Simulation summary

Q: What does r²SCAN give for the (114) surface of Er3Ni4Ge4 (Immm) (no spin)?
A: The E_vac − EF is 3.9 eV.

Q: What does r²SCAN give for Hf2TaC (P-3m1)?
A: The net magnetization is 0.0 μB/atom.